{"compound": "decomposition of adsorbed (CH3)2NNH2 to adsorbed N(CH3)2 and adsorbed NH2 on the W(110) surface", "method": "RPBE//rev-vdW-DF2", "remark": "not checked against measurements", "reaction energy (each species adsorbed separately) [eV]": -2.28}
{"compound": "MoN", "space_group": "No. 62", "system": "Mo-site Ag (Ag(Mo))", "method": "PBEsol on r2SCAN geometries", "remark": "not checked against measurements; the perfect host can distort, which makes this less sure", "solution energy (against bulk Ag and bulk Mo) [eV]": 3.76}
{"compound": "*CHC → *C2 + *H on Al3Ti(110) (Al-terminated)", "method": "harmonic transition-state theory on r2SCAN+rVV10//rev-vdW-DF2", "remark": "the same calculation in rev-vdW-DF2 missed its lab check on barriers", "log10 of the forward rate constant in s⁻¹ (200 °C)": 1.8, "log10 of the forward rate constant in s⁻¹ (300 °C)": 3.8, "log10 of the forward rate constant in s⁻¹ (400 °C)": 5.3, "log10 of the backward rate constant in s⁻¹ (300 °C, per site at unit coverages)": 7.4}
{"compound": "Ti in the symmetric tilt Σ3(111)/[1-10] GB of fcc Ir", "system": "one impurity atom per 0.77 nm²", "method": "RPBE", "remark": "the same calculation in r2SCAN missed its lab check", "segregation energy from a substitutional site in bulk Ir (negative if bound) (most stable site) [eV]": -0.12}
{"compound": "surface reaction Al(CH3CH(CH2)CH3)3(ads) + TiBr4(ads) → Al(CH3CH(CH2)CH3)3Br(ads) + TiBr3(ads) on Al-terminated γ-TiAl(110)", "method": "harmonic transition-state theory on RPBE//rev-vdW-DF2", "remark": "may include the slab's own magnetism; the saddle is only one stage's, and another may be higher; DFT didn't follow the whole path", "log10 of the forward rate constant in s⁻¹ (200 °C, per site at unit coverages)": 10.4, "log10 of the forward rate constant in s⁻¹ (300 °C, per site at unit coverages)": 11.0, "log10 of the forward rate constant in s⁻¹ (400 °C, per site at unit coverages)": 11.5, "log10 of the backward rate constant in s⁻¹ (300 °C, per site at unit coverages)": 6.7}
{"compound": "Ge(100)-(2×1), with one OH and one H on each dimer, and every OH on the same side of the row", "system": "band of the rock of CH2 bonded to C and N (mixed with the rock of CH3 bonded to C; the lower in wavenumber of 2 such; 2 modes per cell) at the reacting site after the step O-H* + Hf(NEtMe)4 → O-Hf(NEtMe)3* + HNEtMe, 1.3 nm² cell", "method": "PBEsol", "remark": "not checked against measurements; the product may have lower forms; rough, from few k-points", "infrared intensity (per cell, summed over both in-plane directions) [km/mol]": 0.8}
{"compound": "Cr in place of Al at the 180° domain wall on (11-20) in wurtzite AlN", "system": "the armchair inversion boundary, charge 0, one defect per 107 Å² of wall, wall moving held flat", "method": "r2SCAN on r2SCAN+rVV10 geometries", "remark": "not checked against measurements", "barrier for the wall to step through the defect (easier direction) [eV]": 1.857, "barrier for the wall to step through the defect (harder direction) [eV]": 1.857, "highest overall climb for the wall to pass the defect (easier direction) [eV]": 2.272, "highest overall climb for the wall to pass the defect (harder direction) [eV]": 2.306, "barrier for the same area of wall without the defect [eV]": 2.048}
{"compound": "electron-impact production of I⁺ from gaseous ScI with neutral Sc and 2 free electrons in the final state", "method": "B2GP-PLYP-D3(BJ)//ωB97X-D3(BJ)", "remark": "not checked against measurements; includes a large, rough spin-orbit shift; a ground state's spin is unsure", "thermochemical threshold energy at 0 K [eV]": 13.33}
{"compound": "reaction TiCl4* → TiCl3* + Cl* on Si-terminated C54-TiSi2(111) precovered with 5.9 Cl per nm²", "system": "periodic surface cell of 1.36 square nanometres", "method": "optB88-vdW//rev-vdW-DF2", "remark": "the same calculation in rev-vdW-DF2 missed its lab check on clean surfaces' barriers; the surface itself rearranges; the layer rearranges into a higher form than its reference, and a lower one may exist", "activation barrier from the adsorbed reactant [eV]": 0.61}
{"compound": "isolated neutral Ga–Sr atom pair", "system": "lowest-energy state found, with respect to the isolated atoms", "method": "scalar-relativistic r2SCAN", "remark": "not checked against measurements", "interaction energy (0.6 Å apart) [eV]": 1058.3, "interaction energy (0.7 Å apart) [eV]": 583.9, "interaction energy (0.8 Å apart) [eV]": 342.4, "interaction energy (0.9 Å apart) [eV]": 213.0, "interaction energy (1 Å apart) [eV]": 138.3, "interaction energy (1.1 Å apart) [eV]": 92.01}
{"compound": "beta-Ga2O3", "space_group": "No. 12", "system": "Ga-site Cu (Cu(Ga)), octahedral Ga site, neutral, 2 unpaired electrons, 1e20 defects/cm³, axes b < c < a", "method": "r2SCAN + T-matrix and Boltzmann transport", "remark": "this method missed its lab check; leaves out scattering by the defect's spin or reorientation", "lattice thermal conductivity at 300 K (along a) [W/(m K)]": 14.0, "lattice thermal conductivity at 300 K (along b) [W/(m K)]": 22.7, "lattice thermal conductivity at 300 K (perpendicular to a and b) [W/(m K)]": 18.1}
{"compound": "wurtzite GaN", "space_group": "No. 186", "system": "N-Al pair (N(i)–Al(Ga)), charge +1, spin 1, about Cs symmetry, nucleus: Ga with 4 N at 1.92 to 1.95 Å, 4.56 Å from the atom with the most spin, mean of 2 alike", "method": "PBEsol on HSE06 geometries", "remark": "the isotropic part lacks core polarization", "isotropic ⁶⁹Ga hyperfine coupling a [MHz]": 9.30, "axial ⁶⁹Ga hyperfine coupling b (A∥ = a + 2b) [MHz]": 1.24}